Simulation summary

TiS2 [#164] | r2SCAN | electronic permittivity 14.87 | lowest optical vibration at Γ 111 cm⁻¹ | highest vibration at Γ, with the longitudinal shift 393 cm⁻¹ | mean frequency of the polar vibrations 112 cm⁻¹ [experiment: electronic permittivity = 13.7 (in the basal plane, infrared reflectivity)]
Cs3PO4 [#59] | r2SCAN | electronic permittivity 2.74 | lowest optical vibration at Γ 41 cm⁻¹ | highest vibration at Γ, with the longitudinal shift 1045 cm⁻¹
ZrSeS2 [#11] | r2SCAN | electronic permittivity 8.20
RhVO4 [I41md] | r2SCAN | electronic permittivity 15.76
VAuCu2Se4 [#111] | r2SCAN | electronic permittivity 8.15 | lowest optical vibration at Γ 45 cm⁻¹ | highest vibration at Γ, with the longitudinal shift 334 cm⁻¹ | polar coupling factor 1/ε∞ − 1/ε0 0.0079
Ta2Hg2O7 [#74] | r2SCAN | electronic permittivity 6.13 | lowest optical vibration at Γ -118 cm⁻¹ | highest vibration at Γ, with the longitudinal shift 942 cm⁻¹
WLu2O3F6 [#158] | r2SCAN | electronic permittivity 2.47 | lowest optical vibration at Γ 46 cm⁻¹ | highest vibration at Γ, with the longitudinal shift 1030 cm⁻¹
ScI3Cl2 [#12] | r2SCAN | electronic permittivity 3.67
Nb5LaK2O15 [#127] | r2SCAN | electronic permittivity 5.41 | lowest optical vibration -211 cm⁻¹ | highest vibration at Γ, with the longitudinal shift 926 cm⁻¹ | largest principal refractive index 2.36 | largest principal Born charge of Nb 10.28 e
LaBr3(ClO2)2 [P-1] | r2SCAN | electronic permittivity 4.58
SnHf2Rb2O7 [#2] | r2SCAN | electronic permittivity 3.16 | lowest optical vibration at Γ 38 cm⁻¹ | highest vibration at Γ, with the longitudinal shift 662 cm⁻¹
BiTlCs2Cl6 [#225] | r2SCAN | electronic permittivity 3.64
SnAgCl3 [#161] | r2SCAN | electronic permittivity 4.13
AcYCs2S4 [#166] | r2SCAN | electronic permittivity 4.34 | lowest optical vibration 36 cm⁻¹ | top vibration frequency 279 cm⁻¹
scheelite-type LuVO4 [I41/a] | PBEsol | electronic permittivity 5.34 | lowest optical vibration at Γ 111 cm⁻¹ | highest vibration at Γ, with the longitudinal shift 897 cm⁻¹ | width of negative permittivity between 770 and 1250 cm⁻¹ 85 cm⁻¹
Ta2SrK2O7 [#139] | r2SCAN | electronic permittivity 3.84 | lowest optical vibration 67 cm⁻¹ | highest vibration at Γ, with the longitudinal shift 821 cm⁻¹
SrC4O4 [I4/mcm] | r2SCAN | electronic permittivity 3.12 | lowest optical vibration at Γ 111 cm⁻¹ | highest vibration at Γ, with the longitudinal shift 1829 cm⁻¹
CaTa2O6 [P-31m] | r2SCAN | electronic permittivity 3.97 | lowest optical vibration at Γ -30 cm⁻¹ | highest vibration at Γ, with the longitudinal shift 760 cm⁻¹
InRbCs2F6 [#225] | r2SCAN | electronic permittivity 2.17 | lowest optical vibration at Γ -52 cm⁻¹ | highest vibration at Γ, with the longitudinal shift 507 cm⁻¹
tetragonal AlNaH4 | HSE06 | electronic permittivity 3.02 | lowest optical vibration at Γ 121 cm⁻¹ | highest vibration at Γ, with the longitudinal shift 1810 cm⁻¹
BaAg2SiSe4 [I-42m] | r2SCAN | electronic permittivity 6.64
Ba2CaF6 [Immm] | r2SCAN | electronic permittivity 2.27 | lowest optical vibration 84 cm⁻¹ | top vibration frequency 395 cm⁻¹
LiSrAs [P-6m2] | r2SCAN | electronic permittivity 7.58 | lowest optical vibration 98 cm⁻¹ | highest vibration at Γ, with the longitudinal shift 421 cm⁻¹ | frequency of Sr in step with its own copies 99 cm⁻¹
Ag2KAs [#129] | r2SCAN | electronic permittivity 8.02 | lowest optical vibration at Γ 39 cm⁻¹ | highest vibration at Γ, with the longitudinal shift 234 cm⁻¹